Mg2HfS4 in Cmmm; r2SCAN+rVV10; mass per unit volume: 4.23 g/cc; formation energy with respect to competing phases: 17 meV/atom; cohesive energy: 4.96 eV per atom
CuGaGe2N4 in I-4; r2SCAN; mass per unit volume: 6.21 g/cc; formation energy with respect to competing phases: 69 meV/atom
Mg₂V₂O₇ in C2/m; r2SCAN; mass per unit volume: 3.29 g/cc; formation energy with respect to competing phases: 14 meV/atom; cohesive energy: 5.74 eV per atom; vs measured: Mg2V2O7 (triclinic, P-1): density 3.1 g/cm³
La₂NiO₄ in P4₂/ncm; r2SCAN; mass per unit volume: 7.01 g/cc; formation energy with respect to competing phases: -5 meV/atom; cohesive energy: 6.38 eV per atom; vs measured: La2NiO4 (Fmmm): density 7.02 g/cm³ (powder, 298 K, from literature cell parameters, X-ray density)
Ta₂ReGe in P4/nmm; r2SCAN; mass per unit volume: 15.80 g/cc; formation energy with respect to competing phases: 156 meV/atom; cohesive energy: 7.10 eV per atom; D(EF): 0.32 per eV per atom
Ba₈S₇ in Fm3̄m; HSE06; mass per unit volume: 4.15 g/cc
WB₂S₄ in P6̄; r2SCAN+rVV10; mass per unit volume: 4.89 g/cc; formation energy with respect to competing phases: 30 meV/atom; cohesive energy: 5.40 eV per atom
TlSe-type TlInS₂; r2SCAN; mass per unit volume: 6.09 g/cc; cohesive energy: 3.28 eV per atom